First-principles data

At the LDA level, the intermetallic PtCu₂ (001) surface (I4/mmm) (19.6 Å film) shows a density of states within about 0.2 eV of the Fermi energy of 0.401 states/eV per atom.
At the r²SCAN level, a (11-20) film of CoNiSi4 (about 9 Å thick ({110} on the underlying cubic axes), with Ir for the outermost Co) shows a density of states within about 0.2 eV of the Fermi energy of 0.318 states/eV per atom.